DFT results

r²SCAN gives HfZr<sub>2</sub>Ni<sub>4</sub>Si<sub>4</sub> (Immm) a N(E<sub>F</sub>) including spin-orbit coupling of 0.24 per eV per atom and a cohesion energy calculated with SO coupling of 5.80 eV per atom. r2SCAN+rVV10 gives SrY<sub>6</sub>OsBr<sub>12</sub> (R-3) a N(E<sub>F</sub>) including spin-orbit coupling of 0.14 per eV per atom.